DFT results

SiH2(NHtBu)2 adsorbed on bare anatase TiO2(101), coverage 0.52 per nm², intact / RPBE-D3//r2SCAN+rVV10 (remark: not checked against measurements; at best metastable, as a reacted form is lower in r2SCAN+rVV10) / adsorption energy (negative if bound): -1.41 eV
CH3 adsorbed on I-precovered Ru(0001) with 5.9 I atoms per nm², 1.02 nm² cell / optB88-vdW//rev-vdW-DF2 (remark: the same calculation in rev-vdW-DF2 missed its lab check on clean surfaces) / adsorption energy (negative if bound): -2.04 eV / change in adsorption energy from the clean surface (positive if weaker): 0.29 eV
MeSO3H adsorbed on TiN(111), with a full layer of O in the places of the next N, and H on one O in three, coverage 1.08 per nm², intact / vdW-DF2 (remark: not checked against measurements; an idealized termination; at best metastable, as a reacted form is lower in r2SCAN+rVV10) / adsorption energy (negative if bound): -0.94 eV
adsorbed SiHCl3 on alpha-quartz SiO2(0001), 9.7 geminal SiOH/nm², coverage 0.70 per nm², intact / RPBE-D3//r2SCAN+rVV10 (remark: the same calculation in r2SCAN+rVV10 missed its lab check) / adsorption energy (negative if bound): -0.30 eV